Computed values

[r²SCAN+rVV10 with HSE06 band edges] film of α-Ta(100) on rhombohedral GeTe(11-20), fit 2 (remark: this method failed a lab check: a barrier's change between two metals on one substrate): Ec − EF at the interface = 0.890 eV
[r²SCAN+rVV10 with HSE06 band edges] film of face-centered cubic Pd(111) on cubic BeSe(111)A (remark: this method failed a lab check: a barrier's change between two metals on one substrate): Ec − EF at the interface = 1.99 eV, EF − Ev at the interface = 1.34 eV